Calculated properties

formula, symmetry, theory, result
Mg2CoGa3, Cmcm, DFT-r2SCAN, C44 54.3 GPa; C55 25.5 GPa; C66 55.4 GPa
LaMn6As4, P-6m2, DFT-r2SCAN, C11 135 GPa; C12 29.4 GPa; C13 42.2 GPa; C33 157 GPa; C44 41.5 GPa